According to LDA, tetragonal TiNi6In (P4/mmm, #123) has a volume of 11 Å³/atom. At the PBEsol level, orthorhombic GaAl3N3Sb (Amm2, #38) shows a formation energy of -0.5 eV/atom. At the r²SCAN level, rhombohedral Sr2AuZn (R3m, #160) (remark: without LO-TO splitting) shows a highest zone-center phonon frequency of 164 cm-1. At the PBEsol level, rhombohedral InGaAl3As5 (R3m, #160) shows a mean electron effective mass of 0.06 m_e. According to SOGGA11, trigonal GaAlBAs3 (P3m1, #156) ((0001) plane strained biaxially by +3%) has a volume of 21 Å³/atom. According to PBEsol, tetragonal TaGeP (P4/nmm, #129) has a lowest optical phonon at the zone centre (negative if imaginary) of 90.91 cm⁻¹. At the DD-r²SCANH level, orthorhombic ZnBiInS4 (Imma, #74) shows a calculated smallest direct gap of 2.466 eV. At the PET-OMAD-S (machine-learned potential) level, tetragonal BaPdGeSi2 (I4mm, #107) (remark: without LO-TO splitting) shows a highest zone-center phonon frequency of 295 cm-1. At the HSE06 level, In2GaAs2Sb (Cm) shows a calculated smallest direct gap of 0.163 eV. According to PBEsol, rhombohedral BaHfS3 (R-3c, #167) has a hole mass (harmonic mean over directions) of 0.294 m_e. According to PET-OMat-S (machine-learned potential), NiCu2Sn2 (P-6m2) has a formation energy of -0.1 eV/atom. According to r²SCAN, Mg2Zn2STe3 (Pmm2) (+3% uniaxial strain along [100]) has a lattice constant a of 4.416 Å, a lattice constant b of 8.699 Å, a lattice constant c of 5.977 Å, a density of 4.298 g/cm³, a mean distance to the nearest neighbour of 2.556 Å and a shortest distance from S to its first shell of neighbours of 2.452 Å. At the PBEsol+SOC level, AgInTe2 (I-42d) (remark: doubtful: the gap is so narrow that the bands may be crossed or inverted) shows a calculated smallest direct gap of 0.038 eV. In the lab, it shows a smallest direct gap of 1.12 eV (300 K, absorption). According to r²SCAN+SOC, rhombohedral Na2SrSnBr6 (R3, #146) has a volume of 33 Å³/atom. According to PBEsol, orthorhombic CaAgCuSi2 (F222, #22) has a density of states within about 0.4 eV of the Fermi level of 0.308 states/eV per atom and a highest zone-centre vibration of the computed cell of 442.4 cm⁻¹. At the PBEsol level, cubic Hf3VN (Pm-3m, #221) shows a lowest optical phonon at the zone centre (negative if imaginary) of 115.5 cm⁻¹.